Computed values

ClF3 adsorbate on a hydroxylated monoclinic HfO2(001) surface with a bridging OH coverage of 7.6 per nm², coverage 0.95 per nm², intact; r2SCAN+rVV10 (remark: partly dissociated, with a bond stretched by over 18%; at best metastable, as a reacted form is lower in r2SCAN+rVV10); min. d(F–Hf), adsorbate F to surface Hf 2.13 angstrom; min. d(Cl–O), adsorbate Cl to surface O 1.99 angstrom; largest change in Cl-F bond length on adsorption 0.414 angstrom